compound, space group, case, functional, remark, Marcus barrier height for electron trapping at the defect with charge +2 [eV], classical hole capture barrier at charge +1 from the configuration coordinate diagram [eV], hole capture barrier from Marcus theory (initial charge state +1) [eV]
InGaZnO₄, "P2/m, monoclinic", "Rh atom occupying a Ga lattice site, with its cations ordered, net spin 0 μB at charge +2 and 1 μB at charge +1", HISS, "such barriers missed their lab check, and real ones can be far lower", 0.72, 0.03, 0.04